formula	system	functional	remark	result
amorphous InGaZnO4	O atom (of a hydroxyl; neighbours Ga at 1.87 Å (which has 5 O), In at 2.10 Å (6 O); H at 0.995 Å; 1.0 Å from the defect) at interstitial H (charge +1; as a hydroxyl; nearest metals Ga at 2.3 Å, In at 2.6 Å, Ga at 2.6 Å, Zn at 2.7 Å and Ga at 2.9 Å), 1 eV broadening, energy scale calibrated to ZnO's measured peak	LAK with a full core hole on r²SCAN geometries	such values missed their lab check; a learned potential made the glass	O K-edge absorption threshold (taken at a cross-section of 0.25 Mb) 533.94 eV; E_centroid (O K-edge XAS, 528–548 eV) 539.58 eV; photon energy hν of the single maximum in the O K-edge photoabsorption cross-section 538.5 eV
non-crystalline In–Ga–Zn oxide with [In]:[Ga]:[Zn] = 5:1:6	O atom (neighbours Zn at 2.01 Å (which has 4 O), Zn at 2.04 Å (4 O), In at 2.09 Å (5 O), In at 2.12 Å (6 O)), defect-free, melt-quenched sample 4, broadened by 1 eV, energy scale aligned to the experimental peak of ZnO	r²SCAN with half a core hole	such values missed their lab check; a learned potential made the glass	O K-edge absorption threshold (taken at a cross-section of 0.25 Mb) 531.61 eV; E_centroid (O K-edge XAS, 528–548 eV) 539.00 eV; energy of the 1st of 4 peaks in the oxygen K-edge X-ray absorption spectrum 534.0 eV; energy of the 2nd of 4 peaks in the O K-edge XANES 536.1 eV; O K-edge photoabsorption peak location (no. 3 of 4) 539.6 eV; O K-edge XAS peak position (4th of 4 peaks) 545.4 eV
non-crystalline In–Ga–Zn oxide with [In]:[Ga]:[Zn] = 1:2:1	O atom (neighbours In at 2.07 Å (which has 6 O), In at 2.09 Å (6 O), In at 2.12 Å (5 O)), defect-free, melt-quenched sample 1, broadened by 1 eV, energy scale aligned to the experimental peak of ZnO	r²SCAN with half a core hole	such values missed their lab check; a learned potential made the glass	O K-edge absorption threshold (taken at a cross-section of 0.25 Mb) 531.47 eV; E_centroid (O K-edge XAS, 528–548 eV) 538.47 eV; energy of the 1st of 3 peaks in the oxygen K-edge X-ray absorption spectrum 533.7 eV; energy of the 2nd of 3 peaks in the O K-edge XANES 537.3 eV; O K-edge photoabsorption peak location (no. 3 of 3) 546.9 eV
non-crystalline In–Ga–Zn oxide with [In]:[Ga]:[Zn] = 4:2:3	O atom (of a hydroxyl; neighbours In at 2.08 Å (which has 6 O), In at 2.18 Å (5 O), Zn at 2.27 Å (5 O); H at 1.010 Å; 1.01 Å from the defect) at interstitial H (charge +1; as a hydroxyl; nearest metals Zn at 2.5 Å, Zn at 2.5 Å, In at 2.5 Å, Ga at 2.8 Å and Ga at 2.8 Å), broadened by 1 eV, energy scale aligned to the experimental peak of ZnO	r²SCAN with a full core hole	such values missed their lab check; a learned potential made the glass	O K-edge absorption threshold (taken at a cross-section of 0.25 Mb) 532.55 eV; E_centroid (O K-edge XAS, 528–548 eV) 539.70 eV; energy of the 1st of 2 peaks in the oxygen K-edge X-ray absorption spectrum 533.3 eV; energy of the 2nd of 2 peaks in the O K-edge XANES 540.1 eV
non-crystalline In–Ga–Zn oxide with [In]:[Ga]:[Zn] = 4:1:1	O atom (neighbours In at 2.10 Å (which has 6 O), In at 2.11 Å (5 O), Zn at 2.14 Å (4 O), In at 2.18 Å (4 O); 2.7 Å from the defect) at an O vacancy (charge 0; the missing O was bonded to 3 In and 1 Zn; nearest metals Zn at 1.9 Å, In at 2.0 Å, In at 2.1 Å, In at 2.3 Å and In at 3.7 Å), broadened by 1 eV, energy scale aligned to the experimental peak of ZnO	r²SCAN with a full core hole	such values missed their lab check; a learned potential made the glass; it may ionize in a larger cell	O K-edge absorption threshold (taken at a cross-section of 0.25 Mb) 530.68 eV; E_centroid (O K-edge XAS, 528–548 eV) 538.25 eV; energy of the 1st of 4 peaks in the oxygen K-edge X-ray absorption spectrum 533.0 eV; energy of the 2nd of 4 peaks in the O K-edge XANES 537.9 eV; O K-edge photoabsorption peak location (no. 3 of 4) 540.2 eV; O K-edge XAS peak position (4th of 4 peaks) 543.4 eV
non-crystalline In–Ga–Zn oxide with [In]:[Ga]:[Zn] = 1:3:6	O atom (neighbours Ga at 1.86 Å (which has 4 O), Zn at 1.92 Å (3 O), Zn at 2.13 Å (4 O), In at 2.29 Å (6 O); 2.5 Å from the defect) at an O vacancy (charge +2; the missing O was bonded to 1 Ga and 3 Zn; nearest metals Zn at 2.2 Å, Ga at 2.5 Å, Zn at 2.6 Å, Zn at 2.7 Å and Zn at 3.4 Å), broadened by 1 eV, energy scale aligned to the experimental peak of ZnO	LAK with a full core hole on r²SCAN geometries	such values missed their lab check; a learned potential made the glass	O K-edge absorption threshold (taken at a cross-section of 0.25 Mb) 532.17 eV; E_centroid (O K-edge XAS, 528–548 eV) 538.82 eV; energy of the 1st of 4 peaks in the oxygen K-edge X-ray absorption spectrum 533.9 eV; energy of the 2nd of 4 peaks in the O K-edge XANES 539.8 eV; O K-edge photoabsorption peak location (no. 3 of 4) 543.2 eV; O K-edge XAS peak position (4th of 4 peaks) 545.9 eV
non-crystalline In–Ga–Zn oxide with [In]:[Ga]:[Zn] = 3:1:2	O atom (neighbours Ga at 1.87 Å (which has 4 O), Zn at 1.96 Å (4 O), Zn at 2.04 Å (4 O), In at 2.17 Å (5 O)), defect-free, melt-quenched sample 1, broadened by 1 eV, energy scale aligned to the experimental peak of ZnO	LAK with a full core hole on r²SCAN geometries	such values missed their lab check; a learned potential made the glass	O K-edge absorption threshold (taken at a cross-section of 0.25 Mb) 532.35 eV; E_centroid (O K-edge XAS, 528–548 eV) 538.64 eV; energy of the 1st of 2 peaks in the oxygen K-edge X-ray absorption spectrum 534.1 eV; energy of the 2nd of 2 peaks in the O K-edge XANES 536.1 eV
non-crystalline In–Ga–Zn oxide with [In]:[Ga]:[Zn] = 3:1:1	O atom (neighbours In at 2.13 Å (which has 5 O), Ga at 2.16 Å (5 O), In at 2.22 Å (5 O), In at 2.27 Å (5 O)), defect-free, melt-quenched sample 2, broadened by 1 eV, energy scale aligned to the experimental peak of ZnO	r²SCAN with half a core hole	such values missed their lab check; a learned potential made the glass	O K-edge absorption threshold (taken at a cross-section of 0.25 Mb) 531.22 eV; E_centroid (O K-edge XAS, 528–548 eV) 538.23 eV; energy of the 1st of 3 peaks in the oxygen K-edge X-ray absorption spectrum 533.3 eV; energy of the 2nd of 3 peaks in the O K-edge XANES 536.3 eV; O K-edge photoabsorption peak location (no. 3 of 3) 539.7 eV
amorphous In-Ga-O with In:Ga = 3:1	O atom (of a hydroxyl; neighbours In at 2.08 Å (which has 5 O), In at 2.19 Å (6 O); H at 0.970 Å; 0.97 Å from the defect) at interstitial H (charge +1; as a hydroxyl; nearest metals In at 2.6 Å, In at 2.6 Å, Ga at 2.8 Å, In at 2.8 Å and In at 3.2 Å), broadened by 1 eV, energy scale aligned to the experimental peak of ZnO	LAK with a full core hole on r²SCAN geometries	such values missed their lab check; a learned potential made the glass; includes a lasting rearrangement of the glass	O K-edge absorption threshold (taken at a cross-section of 0.25 Mb) 533.23 eV; E_centroid (O K-edge XAS, 528–548 eV) 538.99 eV; energy of the 1st of 3 peaks in the oxygen K-edge X-ray absorption spectrum 535.1 eV; energy of the 2nd of 3 peaks in the O K-edge XANES 538.4 eV; O K-edge photoabsorption peak location (no. 3 of 3) 544.2 eV
amorphous In-Ga-Zn oxide (In:Ga:Zn = 2:2:1)	O atom (of a hydroxyl; neighbours In at 2.17 Å (which has 6 O), In at 2.24 Å (6 O), In at 2.28 Å (6 O); H at 0.988 Å; 0.99 Å from the defect) at interstitial H (charge +1; as a hydroxyl; nearest metals In at 2.3 Å, Ga at 2.6 Å, In at 2.6 Å, In at 2.7 Å and Ga at 2.9 Å), 1 eV broadening, energy scale calibrated to ZnO's measured peak	LAK with a full core hole on r²SCAN geometries	such values missed their lab check; a learned potential made the glass	O K-edge absorption threshold (taken at a cross-section of 0.25 Mb) 533.33 eV; E_centroid (O K-edge XAS, 528–548 eV) 539.36 eV; energy of the 1st of 2 peaks in the oxygen K-edge X-ray absorption spectrum 535.1 eV; energy of the 2nd of 2 peaks in the O K-edge XANES 539.5 eV
amorphous In-Ga-O with In:Ga = 1:1	O atom (neighbours Ga at 1.89 Å (which has 5 O), In at 2.13 Å (5 O), In at 2.14 Å (6 O)), defect-free, melt-quenched sample 4, broadened by 1 eV, energy scale aligned to the experimental peak of ZnO	r²SCAN with half a core hole	such values missed their lab check; a learned potential made the glass	O K-edge absorption threshold (taken at a cross-section of 0.25 Mb) 531.31 eV; E_centroid (O K-edge XAS, 528–548 eV) 538.66 eV; energy of the 1st of 3 peaks in the oxygen K-edge X-ray absorption spectrum 533.4 eV; energy of the 2nd of 3 peaks in the O K-edge XANES 535.6 eV; O K-edge photoabsorption peak location (no. 3 of 3) 541.5 eV
non-crystalline In–Ga–Zn oxide with [In]:[Ga]:[Zn] = 5:1:3	O atom (neighbours In at 2.10 Å (which has 5 O), In at 2.12 Å (6 O), Zn at 2.13 Å (5 O), In at 2.14 Å (6 O)), defect-free, melt-quenched sample 4, broadened by 1 eV, energy scale aligned to the experimental peak of ZnO	r²SCAN with a full core hole	such values missed their lab check; a learned potential made the glass	O K-edge absorption threshold (taken at a cross-section of 0.25 Mb) 531.58 eV; E_centroid (O K-edge XAS, 528–548 eV) 538.25 eV; energy of the 1st of 2 peaks in the oxygen K-edge X-ray absorption spectrum 533.9 eV; energy of the 2nd of 2 peaks in the O K-edge XANES 539.9 eV
non-crystalline In–Ga–Zn oxide with [In]:[Ga]:[Zn] = 2:1:1	O atom (neighbours Zn at 2.00 Å (which has 3 O), In at 2.06 Å (5 O), In at 2.11 Å (5 O); 2.92 Å from the defect) at an O vacancy (charge 0; the missing O was bonded to 3 In and 1 Zn; nearest metals Zn at 1.8 Å, In at 1.9 Å, In at 2.1 Å, In at 2.2 Å and In at 3.6 Å), broadened by 1 eV, energy scale aligned to the experimental peak of ZnO	LAK with a full core hole on r²SCAN geometries	such values missed their lab check; a learned potential made the glass; includes a lasting rearrangement of the glass	O K-edge absorption threshold (taken at a cross-section of 0.25 Mb) 530.83 eV; E_centroid (O K-edge XAS, 528–548 eV) 538.55 eV; energy of the 1st of 5 peaks in the oxygen K-edge X-ray absorption spectrum 532.7 eV; energy of the 2nd of 5 peaks in the O K-edge XANES 535.0 eV; O K-edge photoabsorption peak location (no. 3 of 5) 537.9 eV; O K-edge XAS peak position (4th of 5 peaks) 541.7 eV
non-crystalline In–Ga–Zn oxide with [In]:[Ga]:[Zn] = 1:3:2	O atom (neighbours Ga at 1.85 Å (which has 4 O), Ga at 1.89 Å (4 O), Ga at 1.96 Å (5 O)), defect-free, melt-quenched sample 4, broadened by 1 eV, energy scale aligned to the experimental peak of ZnO	LAK with a full core hole on r²SCAN geometries	such values missed their lab check; a learned potential made the glass	O K-edge absorption threshold (taken at a cross-section of 0.25 Mb) 532.94 eV; E_centroid (O K-edge XAS, 528–548 eV) 538.73 eV; energy of the 1st of 2 peaks in the oxygen K-edge X-ray absorption spectrum 535.5 eV; energy of the 2nd of 2 peaks in the O K-edge XANES 537.2 eV
amorphous In-Zn-O with In:Zn = 1:3	O atom (neighbours Zn at 1.95 Å (which has 4 O), Zn at 1.98 Å (4 O), In at 2.08 Å (6 O), In at 2.08 Å (6 O)), defect-free, melt-quenched sample 3, broadened by 1 eV, energy scale aligned to the experimental peak of ZnO	LAK with a full core hole on r²SCAN geometries	such values missed their lab check; a learned potential made the glass	O K-edge absorption threshold (taken at a cross-section of 0.25 Mb) 532.23 eV; E_centroid (O K-edge XAS, 528–548 eV) 538.77 eV; photon energy hν of the single maximum in the O K-edge photoabsorption cross-section 537.9 eV
non-crystalline In–Ga–Zn oxide with [In]:[Ga]:[Zn] = 1:1:4	O atom (of a hydroxyl; neighbours Ga at 1.94 Å (which has 5 O), Zn at 2.03 Å (4 O); H at 0.968 Å; 0.97 Å from the defect) at interstitial H (charge +1; as a hydroxyl; nearest metals Ga at 2.5 Å, Zn at 2.5 Å, Zn at 2.6 Å, Zn at 2.7 Å and In at 2.8 Å), broadened by 1 eV, energy scale aligned to the experimental peak of ZnO	LAK with a full core hole on r²SCAN geometries	such values missed their lab check; a learned potential made the glass	O K-edge absorption threshold (taken at a cross-section of 0.25 Mb) 533.21 eV; E_centroid (O K-edge XAS, 528–548 eV) 539.57 eV; energy of the 1st of 5 peaks in the oxygen K-edge X-ray absorption spectrum 534.6 eV; energy of the 2nd of 5 peaks in the O K-edge XANES 536.7 eV; O K-edge photoabsorption peak location (no. 3 of 5) 538.5 eV; O K-edge XAS peak position (4th of 5 peaks) 542.1 eV